Compound; System; Theory; Remark; Reactive adsorption energy from the gas (negative if exothermic) [eV]
amorphous SiO₂ bearing 4.1 OH per nm², with adsorbed BH₃; coverage 0.69 per nm², reacted: split into BH2 (on O) and H (on Si), 1 B-H bond opened; r²SCAN+rVV10; "this method missed its lab check; one small patch, and a learned potential made the glass; counts from the monomer, though the vapour can be largely dimers; the surface is metastable, as it has a lower form; other products may be lower"; -1.34
tBuCOOH adsorbed on hydroxylated monoclinic HfO2(-111), with 2.3 terminal OH and 2.3 bridging OH per nm²; coverage 0.76 per nm², reacted: split into C5H9O2 (on Hf) and H (on O), 1 O-H bond opened; RPBE-D3//r²SCAN+rVV10; "not checked against measurements; other products may be lower"; -2.10
acetic acid adsorbed on Si(111), with one H on each top Si atom; coverage 0.87 per nm², reacted: C2H5O2 (with H from the surface, on Si); HSE06-D3//r²SCAN+rVV10; "not checked against measurements; other products may be lower"; -1.03
HfCl₄ adsorbed on an amorphous Al₂O₃ surface carrying 7.2 F per nm²; coverage 0.90 per nm², reacted: split into HfCl3 (on F and O) and Cl (on Al), 1 Hf-Cl bond opened; RPBE-D3//r²SCAN+rVV10; "not checked against measurements; one small patch, and a learned potential made the glass; the surface is metastable, as it has a lower form; other products may be lower"; -1.04
Ti(NMe2)4 adsorbed on hydroxylated anatase TiO2(001), with 4.7 terminal OH per nm²; coverage 0.78 per nm², reacted: TiC8H25N4 (with H from the surface, on O); r²SCAN+rVV10; "not checked against measurements; the real surface's reconstruction is left out; other products may be lower"; -2.12